DFT results

In4Ga2As3Sb3 (space group Amm2), at 3 GPa
functional: GGA-PBEsol
density of states within about 0.4 eV of the Fermi level: 0.307 states/eV per atom

orthorhombic tantalum vanadium oxide TaV3O8 (space group Cmmm, orthorhombic), +0.8% biaxial strain in the (100) plane
functional: GGA-PBE
remark: doubtful: the average over energy may be far from the value at the Fermi level itself, and can even change the other way
density of states within about 0.4 eV of the Fermi level: 0.427 states/eV per atom
spin polarisation near the Fermi level: 98.08 %

monoclinic Ge7C (space group C2/m, monoclinic), +2.25% biaxial strain in the (001) plane
functional: optB88-vdW
density of states within about 0.4 eV of the Fermi level: 0.135 states/eV per atom

MgIr6Ga6 (space group P6/mmm)
functional: GGA-PBE
density of states within about 0.4 eV of the Fermi level: 0.619 states/eV per atom

hexagonal IrRh2Co9 intermetallic (space group P-62m, hexagonal), +2.25% biaxial strain in the (0001) plane, other dimensions held
functional: GGA-PBEsol
remark: doubtful: the average over energy may be far from the value at the Fermi level itself, and can even change the other way
density of states within about 0.4 eV of the Fermi level: 1.179 states/eV per atom

hexagonal tungsten tantalum rhenium sulfide W2TaReS8 (space group P-6m2, hexagonal)
functional: optB88-vdW
density of states within about 0.4 eV of the Fermi level: 0.376 states/eV per atom
spin polarisation near the Fermi level: 5.08 %
largest spin moment on one atom: 0.231 μB

cubic cobalt sulfide Co3S4 (space group Fd-3m, cubic), +0.75% biaxial strain in the (110) plane
functional: GGA-PBEsol
density of states within about 0.4 eV of the Fermi level: 0.681 states/eV per atom

Fe3IrPt3Ni5 (space group Pmmm)
functional: r²SCAN
density of states within about 0.4 eV of the Fermi level: 0.704 states/eV per atom
spin polarisation near the Fermi level: -36.48 %
largest spin moment on one atom: 3.313 μB

orthorhombic Ge2GaSb3Se8 (space group C222, orthorhombic)
functional: GGA-PBE
density of states within about 0.4 eV of the Fermi level: 0.358 states/eV per atom

tetragonal Co2OS (space group P-4m2, tetragonal), spins alternating (110) planes
functional: GGA-PBE
density of states within about 0.4 eV of the Fermi level: 1.248 states/eV per atom
largest spin moment on one atom: 0.000 μB
energy relative to the ferromagnetic start: 22.96 meV per Co atom

orthorhombic tantalum titanium vanadium oxide TaTi2VO8 (space group Pmmm, orthorhombic), on the lattice of TaTi2NbO8
functional: SCAN
density of states within about 0.4 eV of the Fermi level: 0.281 states/eV per atom
spin polarisation near the Fermi level: 67.91 %
largest spin moment on one atom: 1.636 μB

Ir3VO8 (space group Cmmm), on the lattice of Nb3VO8
functional: GGA-PBE
density of states within about 0.4 eV of the Fermi level: 0.559 states/eV per atom
spin polarisation near the Fermi level: 18.59 %

tetragonal Ir5Sn7 intermetallic (space group I4mm, tetragonal), +3% uniaxial strain along [001], other dimensions held
functional: LDA
remark: doubtful
density of states within about 0.4 eV of the Fermi level: 0.392 states/eV per atom

CsCl-type PtHf
functional: PW91
density of states within about 0.4 eV of the Fermi level: 0.846 states/eV per atom

trigonal FeCo3Pd2 intermetallic (space group P3m1, trigonal)
functional: r²SCAN
density of states within about 0.4 eV of the Fermi level: 0.796 states/eV per atom
spin polarisation near the Fermi level: -56.95 %
largest spin moment on one atom: 3.074 μB

hexagonal niobium titanium molybdenum sulfide NbTi2MoS8 (space group P-6m2, hexagonal), +0.8% uniaxial strain along [11-20]
functional: PBE+D3(BJ)
density of states within about 0.4 eV of the Fermi level: 0.406 states/eV per atom
energy relative to the unstrained cell: 0.490 meV/atom
uniaxial stress, positive in tension: 1.239 GPa